{"compound": "rock-salt barium sulfide", "method": "hybrid DFT (HSE06)", "computed band-gap energy [eV]": 3.05, "expt.": "band gap 3.78 eV (rock salt, indirect)"}
{"compound": "InGa5N6", "space_group": "Cm", "system": "+3% uniaxial strain along [100], other dimensions held", "method": "DFT-PBEsol", "harmonic average of the effective mass of holes over crystal directions [m_0]": 0.337, "strain energy [meV per atom]": 10.07, "tension-positive uniaxial stress [GPa]": 8.976}
{"compound": "PtSiCSn", "space_group": "P3m1", "system": "biaxial ε_∥ = -0.75%, (0001) plane", "method": "r2SCAN+rVV10", "electronic DOS in a window of about ±0.2 eV centered on the Fermi energy [states/eV per atom]": 0.260}
{"compound": "Co2Fe", "space_group": "P-6m2", "system": "under 4 GPa", "method": "DFT-PBEsol", "remark": "doubtful", "average volume per atom [Å³ per atom]": 9.9}